Simulation summary

We ran HSE on the point defect Sc_Ge in β-Ge2Mo (1 out of 18) and found that its energy of substitution is -0.22 eV. We ran SevenNet-l3i5 (machine-learned potential) on the point defect Bi_S (site 1 of 2) in TaS2 (tantalum sulfide) (R-3m) (1 out of 16) (remark: doubtful: it includes the strain energy of another functional's geometry) and found that its energy of substitution is 1.80 eV. When Si substituting for O (next to 1 Mg and 3 Nb) in Mg3Nb6O11 (P-3m1) (1 in 22) is calculated with optB86b-vdW (remark: doubtful: it includes the strain energy of another functional's geometry), the energy of substitution is 7.57 eV. We ran GGA-PBEsol on Bi substituting for Ge in Ta4AlGe (I422) (1 in 4) and found that its energy of substitution is 3.51 eV. When the point defect Bi_S in GeS2 (I-42d) (1 out of 20) is calculated with DFT-LDA (remark: doubtful: it includes the strain energy of another functional's geometry), the energy of substitution is 1.69 eV. When the point defect Si_Ga (5-fold site) in intermetallic SrPtGa3 (C2/c) (1 out of 18) is calculated with HSE, the energy of substitution is -0.03 eV. We ran PET-MAD-S 1.6 (machine-learned potential) on the point defect Bi_Sn in intermetallic Cu10Sn3 (P63/m) (1 out of 6) and found that its energy of substitution is 0.91 eV. When the point defect Te_As (site 3 of 3) in As5Ga5InP (P2) (1 out of 10) is calculated with GGA-PBEsol (remark: doubtful), the energy of substitution is 0.73 eV. We ran HSE on the point defect In_Sn (site 7 of 8) in Ge3Si5Sn8 (Pm) (1 out of 16) (remark: doubtful: it includes the strain energy of another functional's geometry) and found that its energy of substitution is 0.15 eV. When the point defect Al_Ge in V6IrGe (vanadium iridium germanide) (Pm-3) (1 out of 4) is calculated with HSE, the energy of substitution is 0.60 eV. We ran HSE on Cl substituting for S (site 5 of 6) in Zn7S6Te (P1) (1 in 12) and found that its energy of substitution is 2.01 eV. We ran r²SCAN on Pb substituting for Ga (9-fold site) in SrPt6Ga4 (P-6m2) (1 in 12) and found that its energy of substitution is 2.36 eV.